DFT results

Q: What does LDA give for an Ag$_{\mathrm{Cu}}$ center in stannite Cu$_2$CdSnTe$_4$ (1 in 8)?
A: The substitutional energy is -0.02 eV.

Q: What does SevenNet-l3i5+D3(BJ) (machine-learned potential) give for a P$_{\mathrm{N}}$ center (site 2 of 4) in Ga$_5$AlN$_4$As$_2$ (#8) (1 in 12)?
A: The substitutional energy is 0.16 eV.

Q: What does vdW-DF3-opt2 give for a Tl$_{\mathrm{In}}$ center in SrPt$_4$In (#216) (1 in 4) (remark: doubtful: it includes the strain energy of another functional's geometry)?
A: The substitutional energy is 0.32 eV.

Q: What does LDA give for I substituting for Se (site 2 of 3) in beta-Ga2Se3 (Cc) (1 in 30) (remark: doubtful: it includes the strain energy of another functional's geometry)?
A: The substitutional energy is 1.21 eV.

Q: What does MACE-MPA-0 (machine-learned potential) give for a N$_{\mathrm{S}}$ center (site 2 of 3) in Pb$_3$SnS$_4$ (#31) (1 in 16)?
A: The substitutional energy is 2.60 eV.

Q: What does PBEsol give for a Se$_{\mathrm{N}}$ center in Sc$_4$InGaN$_2$ (#187) (1 in 8)?
A: The substitutional energy is 2.38 eV.

Q: What does PET-OMat-S (machine-learned potential) give for Hf substituting for Ti (site 1 of 2) in TiCo3 (C2/m) (1 in 9)?
A: The substitutional energy is 0.29 eV.

Task: estimate the r²SCAN result for a Co$_{\mathrm{V}}$ center in CrV$_2$S$_4$ (#2) (1 in 8) (remark: doubtful: it includes the strain energy of another functional's geometry).
Answer: substitutional energy 2.04 eV

Q: What does vdW-DF give for Pb substituting for In (site 3 of 5) in In5Ga2P7 (P1) (1 in 10) (remark: doubtful: it includes the strain energy of another functional's geometry)?
A: The substitutional energy is 1.35 eV.

Task: estimate the LDA result for a Cd$_{\mathrm{Ag}}$ center in Mg$_4$Pt$_2$Ag (#166) (1 in 4) (remark: doubtful: it includes the strain energy of another functional's geometry).
Answer: substitutional energy 0.09 eV

Q: What does PBEsol give for Tl substituting for In in Mg6InSn (P4/mmm) (1 in 8)?
A: The substitutional energy is 0.13 eV.

Task: estimate the r2SCAN+rVV10 result for an I$_{\mathrm{Se}}$ center in skippenite (Bi$_2$Se$_2$Te) (#166) (1 in 14) (remark: doubtful).
Answer: substitutional energy 0.21 eV

Task: estimate the PBEsol result for a Ga$_{\mathrm{Pt}}$ center (next to 4 Au and 8 Pt) in CrPt$_6$Au (#123) (1 in 24).
Answer: substitutional energy -1.14 eV

Task: estimate the HSE06 result for a Hf$_{\mathrm{Ba}}$ center in BaLaTi$_2$O$_6$ (#123) (1 in 4).
Answer: substitutional energy 5.39 eV

Task: estimate the PET-OMat-S (machine-learned potential) result for a Se$_{\mathrm{Br}}$ center in KHBr$_2$ (#140) (1 in 16).
Answer: substitutional energy 1.94 eV

Task: estimate the r2SCAN+rVV10+SOC result for Lu substituting for Sc (12-fold site) in Sc3Zn9Al2 (C2/m) (1 in 6) (remark: doubtful: it includes the strain energy of another functional's geometry).
Answer: substitutional energy -0.13 eV